Computed values

LaSnSe [I4/mmm], neutral Sn interstitial, 30-atom cell
functional: r2SCAN meta-GGA
electronic density of states near the Fermi level (within about 0.4 eV): 0.253 states/eV per atom